Simulation summary

- Rh(CH2CHCH2)(CO)2 on Rh(111): rev-vdW-DF2 shortest bond from adsorbate Rh to surface Rh 2.55 Å, shortest bond from adsorbate C to surface Rh 1.91 Å, longest Rh-C bond length within the adsorbate 2.18 Å, C-C bond length within the adsorbate 1.41 Å, C-O bond length within the adsorbate 1.18 Å